First-principles data

crystal	space group	system	functional	remark	result
IrRu5Nb4	P-1, No. 2	(0 0 1) slab, 12.2 Å thick film	r²SCAN	-	density of states within about 0.2 eV of the Fermi level 0.771 states/eV per atom
CdSr2TeO6	C2/m, No. 12	neutral lithium in an interstitial position (Li_{i}), 30-atom simulation cell, with respect to the elemental phases	GGA-PBEsol	-	defect formation energy 0.27 eV
B3N2As	P3m1	neutral As vacancy (site 1 of 2), 48-atom cell	SOGGA	-	density of states within about 0.4 eV of the Fermi level 0.090 states/eV per atom
Al4As3Sb	P3m1, No. 156	neutral arsenic antisite on the antimony site (As_{Sb}) (site 2 of 2), 64-atom simulation cell, with respect to the elemental phases	DFT-LDA	doubtful: it includes the strain energy of another functional's geometry	defect formation energy -0.66 eV
Sc8As3Te3Se	R-3m, No. 166	neutral interstitial tellurium (Te_{i}), simulation box of 30 atoms	r2SCAN+SOC	-	density of states within about 0.4 eV of the Fermi level 0.486 states/eV per atom
Al16Ir7Ti6	Fm-3m, No. 225	gold substituting for iridium (Au_{Ir}) (site 1 of 2), site fraction 1/7	PET-OMat-S (machine-learned potential)	-	substitution energy 0.96 eV
W4TaS8Se2	Cm, No. 8	-	HSE06+D3(BJ)	-	calculated band gap 0.00 eV
TiTa2C3	Pmmm, No. 47	nitrogen substituting for carbon (N_{C}) (site 2 of 4), x_N = 4.17%	HSE	-	density of states within about 0.4 eV of the Fermi level 0.253 states/eV per atom